First-principles data

[r²SCAN] YPd2As2 (space group P-3m1): V/N = 19.6 A^3/atom
[LDA] LiZrHf₂N (space group P4/mmm, #123): V/N = 16.7 A^3/atom
[optB86b-vdW] MgAl2B6 (space group P6/mmm): V/N = 8.8 A^3/atom
[LDA] Sr₃CaS₄ (space group P4/mmm, #123): V/N = 25.0 A^3/atom
[HSE06] Sn₂Hg₃Cs₂S₈ (space group P1̄, #2): V/N = 32.1 A^3/atom
[r²SCAN] AlS (space group Pnnm, #58): V/N = 23.1 A^3/atom
[r²SCAN] Al₂B₃N₅ (space group R3m, #160): V/N = 7.7 A^3/atom
[LDA] V3Cr (space group P4/mmm): V/N = 12.1 A^3/atom